DFT results

Task: estimate the r2SCAN result for LaMg5Ag2 (Immm).
Answer: Tc with μ* = 0.10 0.34 K and Tc with μ* = 0.16 0.00 K

Task: estimate the r2SCAN result for ScAg3 (Pmmn, #59).
Answer: Tc with μ* = 0.10 0.00 K and Tc with μ* = 0.16 0.00 K

Q: What does r2SCAN give for YRhGa (Pnma, #62)?
A: The Tc with μ* = 0.10 is 2.4 K and the Tc with μ* = 0.16 is 0.96 K.

Task: estimate the r2SCAN result for Sr2Pd3CuGe4 (P-4m2, #115).
Answer: Tc with μ* = 0.10 3.4 K and Tc with μ* = 0.16 1.7 K

Task: estimate the r2SCAN result for C15 YRh2.
Answer: Tc with μ* = 0.10 0.00 K and Tc with μ* = 0.16 0.00 K

Task: estimate the r2SCAN result for Mg3RhAu2In3 (P-62m, #189).
Answer: Tc with μ* = 0.10 0.00 K and Tc with μ* = 0.16 0.00 K

Q: What does r2SCAN give for LaMg6Zn6 (Immm)?
A: The Tc with μ* = 0.10 is 0.00 K and the Tc with μ* = 0.16 is 0.00 K.

Task: estimate the r2SCAN result for ZrNb2C2 (Immm).
Answer: Tc with μ* = 0.10 0.00 K and Tc with μ* = 0.16 0.00 K

Task: estimate the r2SCAN result for TaGa2Al (I-4m2, #119).
Answer: Tc with μ* = 0.10 0.00 K and Tc with μ* = 0.16 0.00 K

Q: What does r2SCAN give for ThCu2 (P6/mmm)?
A: The Tc with μ* = 0.10 is 1.0 K and the Tc with μ* = 0.16 is 0.28 K.

Q: What does PBEsol with spin–orbit coupling give for BaPtSn (P2_13, #198)?
A: The Tc with μ* = 0.10 is 0.00 K and the Tc with μ* = 0.16 is 0.00 K.

Q: What does PBEsol with spin–orbit coupling give for TiTaB2 (Amm2, #38)?
A: The Tc with μ* = 0.10 is 0.00 K and the Tc with μ* = 0.16 is 0.00 K.